DFT results

Crystal & System & Functional & Remark & Result \\
\hline
amorphous InGaZnO4 & In atom (bonded to 6 O; 3.96 Å from the defect) at an O vacancy holding two H (charge +2; as one H on metal and a hydroxyl; the missing O was bonded to 1 In, 1 Ga and 1 Zn; nearest metals Zn at 1.9 Å, Ga at 2.0 Å, In at 2.5 Å, Ga at 2.7 Å and Ga at 3.1 Å) & r2SCAN meta-GGA & such values missed their lab check, which had only other elements; a learned potential made the glass & C_Q (e²qQ/h) of ¹¹⁵In -99 MHz; asymmetry parameter of the nuclear quadrupole interaction 0.80 \\
amorphous 10:1:1 indium-gallium-zinc oxide & In atom (bonded to 4 O and 1 H; to 5 O without the defect; 1.98 Å from the defect) at an O vacancy holding one H (charge -1; as H on metal; the missing O was bonded to 3 In; nearest metals In at 2.1 Å, In at 2.2 Å, In at 2.3 Å, In at 2.6 Å and In at 3.6 Å) & LAK on r2SCAN geometries & such values missed their lab check, which had only other elements; a learned potential made the glass; it may ionize in a larger cell; metals trap two of the electrons, and in HSE06 such forms are almost never as stable as charge +1 & C_Q (e²qQ/h) of ¹¹⁵In 236 MHz \\
amorphous 4:1:1 indium-gallium-zinc oxide & In atom (bonded to 6 O at 2.12 to 2.39 Å), defect-free, quenched sample 4 & r2SCAN with semicore states & such values missed their lab check, which had only other elements; a learned potential made the glass & C_Q (e²qQ/h) of ¹¹⁵In 238 MHz \\
amorphous ternary oxide containing indium and gallium in a mole ratio of 1 to 1 & In atom (bonded to 5 O; to 6 O without the defect; 2.20 Å from the defect) at an O vacancy (charge +2; the missing O was bonded to 2 In and 1 Ga; nearest metals In at 2.2 Å, In at 2.2 Å, Ga at 2.3 Å, Ga at 3.5 Å and Ga at 3.5 Å) & HSE06 on r2SCAN geometries & such values missed their lab check, which had only other elements; a learned potential made the glass & C_Q (e²qQ/h) of ¹¹⁵In 373 MHz \\
amorphous 3:1:2 indium-gallium-zinc oxide & In atom (bonded to 5 O at 2.04 to 2.25 Å), defect-free, quenched sample 4 & LAK on r2SCAN geometries & such values missed their lab check, which had only other elements; a learned potential made the glass & C_Q (e²qQ/h) of ¹¹⁵In 194 MHz \\
amorphous 2:1:1 indium-gallium-zinc oxide & In atom (bonded to 6 O; 3.69 Å from the defect) at interstitial H (charge -1; as a hydroxyl; nearest metals In at 2.4 Å, In at 2.6 Å, Zn at 2.6 Å, In at 2.6 Å and In at 3.3 Å) & r2SCAN meta-GGA & such values missed their lab check, which had only other elements; a learned potential made the glass; it may ionize in a larger cell; metals trap two of the electrons, and in HSE06 such forms are almost never as stable as charge +1 & C_Q (e²qQ/h) of ¹¹⁵In -314 MHz; asymmetry parameter of the nuclear quadrupole interaction 0.49 \\
amorphous 5:1:3 indium-gallium-zinc oxide & In atom (with a share of the trapped electrons; neighbours O at 2.17, 2.23, 2.24 and 2.25 Å; nearest metal Zn at 2.64 Å; 3.34 Å from the defect) at interstitial H (charge -1; as a hydroxyl; nearest metals Zn at 2.4 Å, Zn at 2.5 Å, In at 2.5 Å, In at 2.9 Å and In at 3.3 Å) & r2SCAN meta-GGA & such values missed their lab check, which had only other elements; a learned potential made the glass; it may ionize in a larger cell; metals trap two of the electrons, and in HSE06 such forms are almost never as stable as charge +1; includes a lasting rearrangement of the glass & C_Q (e²qQ/h) of ¹¹⁵In 144 MHz; asymmetry parameter of the nuclear quadrupole interaction 0.61 \\
amorphous In-Ga-Zn oxide (In:Ga:Zn = 4:2:3) & In atom (bonded to 4 O; to 5 O without the defect; 2.57 Å from the defect) at an O vacancy holding two H (charge +2; as one H on metal and a hydroxyl; the missing O was bonded to 4 In; nearest metals In at 2.1 Å, In at 2.3 Å, In at 2.6 Å, In at 2.6 Å and In at 3.3 Å) & LAK on r2SCAN geometries & such values missed their lab check, which had only other elements; a learned potential made the glass & C_Q (e²qQ/h) of ¹¹⁵In 172 MHz \\
amorphous 2:2:1 indium-gallium-zinc oxide & In atom (bonded to 6 O; 3.57 Å from the defect) at interstitial H (charge -1; as H on metal; nearest metals Zn at 1.6 Å, In at 2.0 Å, In at 3.3 Å, Ga at 3.4 Å and In at 3.6 Å) & r2SCAN meta-GGA & such values missed their lab check, which had only other elements; a learned potential made the glass; usually not the lowest form at this charge; includes a lasting rearrangement of the glass & C_Q (e²qQ/h) of ¹¹⁵In 156 MHz; asymmetry parameter of the nuclear quadrupole interaction 0.89 \\
amorphous 5:1:6 indium-gallium-zinc oxide & In atom (bonded to 5 O; 3.54 Å from the defect) at an O vacancy (charge 0; the missing O was bonded to 2 In, 1 Ga and 1 Zn; nearest metals Ga at 1.6 Å, In at 1.8 Å, Zn at 2.3 Å, In at 2.7 Å and In at 3.5 Å) & r2SCAN meta-GGA & such values missed their lab check, which had only other elements; a learned potential made the glass; the sign means little, as η is near 1 & C_Q (e²qQ/h) of ¹¹⁵In -133 MHz; asymmetry parameter of the nuclear quadrupole interaction 0.97 \\
amorphous In-Zn oxide (In:Zn = 2:1) & In atom (bonded to 5 O; 3.92 Å from the defect) at interstitial H (charge -1; as H on metal; nearest metals In at 1.9 Å, In at 2.1 Å, In at 3.6 Å, In at 3.7 Å and In at 3.8 Å) & HSE06 on r2SCAN geometries & such values missed their lab check, which had only other elements; a learned potential made the glass; usually not the lowest form at this charge; the sign means little, as η is near 1 & C_Q (e²qQ/h) of ¹¹⁵In 293 MHz \\
amorphous ternary oxide containing indium and gallium in a mole ratio of 3 to 1 & In atom (bonded to 5 O at 2.09 to 2.24 Å), defect-free, quenched sample 2 & LAK on r2SCAN geometries & such values missed their lab check, which had only other elements; a learned potential made the glass & C_Q (e²qQ/h) of ¹¹⁵In 254 MHz \\